Calculated properties

Q: What does r²SCAN+D3(BJ) give for the calcium magnesium oxide CaMg₇O₈ (P3m1, No. 156)?
A: The theoretical band-gap energy is 4.1 eV.

Q: What does HSE06 give for the gallium aluminum phosphide GaAl₄P₅ (I-4, No. 82) (+1% biaxial strain in the (110) plane)?
A: The theoretical band-gap energy is 2.2 eV.

Q: What does BLYP give for Zn5S3SeTe (R3m)?
A: The theoretical band-gap energy is 0.3 eV.

Q: What does HSE06 give for the scandium gallium aluminum nitride ScGa₂AlN₄ (Pmm2, No. 25)?
A: The theoretical band-gap energy is 3.7 eV.

Task: estimate the PBEsol result for ZrNb₂ intermetallic (Fmmm, No. 69) (remark: doubtful: it relaxed to a cell whose proportions differ from the given one's by over 8%).
Answer: theoretical band-gap energy 0.0 eV

Q: What does HSE12s give for Sn2Si3 (Cm) (on the lattice of Ge2Si3)?
A: The theoretical band-gap energy is 0.0 eV.

Q: What does HSE06 give for Cd₂YSbO₆ (R3, No. 146) (+2.25% shear strain between [0001] and [11-20])?
A: The theoretical band-gap energy is 3.5 eV.

Q: What does HSE06 give for Al₄As₃Sb (Pmm2, No. 25) (+1% biaxial strain in the (001) plane, other dimensions held)?
A: The theoretical band-gap energy is 1.5 eV.

Task: estimate the optB88-vdW result for HfTaNbC2 (Imm2) (+1% biaxial strain in the (001) plane).
Answer: theoretical band-gap energy 0.0 eV

Task: estimate the PBEsol+DMFT result for the vanadium cobalt germanide VCoGe (P6₃/mmc, No. 194) (-2.4% biaxial strain in the (0001) plane).
Answer: theoretical band-gap energy 0.0 eV

Task: estimate the DD-r²SCANH result for the yttrium indium sulfide YInS₃ (Cmc2₁, No. 36).
Answer: theoretical band-gap energy 3.4 eV

Q: What does HSE06 give for the barium bismuth oxide BaBi₂O₄ (Cmcm, No. 63)?
A: The theoretical band-gap energy is 1.8 eV.

Q: What does PBEsol give for LaNaGeO₄ (P4/nmm, No. 129)?
A: The theoretical band-gap energy is 1.6 eV.

Q: What does PBEsol give for AlIn₃P₂As₂ (C2, No. 5)?
A: The theoretical band-gap energy is 0.6 eV.

Q: What does RS-DDH give for MgAg2SnSe4 (I-4)?
A: The theoretical band-gap energy is 1.3 eV.

Q: What does LDA give for the calcium tin fluoride Ca₂SnF₈ (C2/m, No. 12) (+0.75% shear strain between [010] and [001])?
A: The theoretical band-gap energy is 4.7 eV.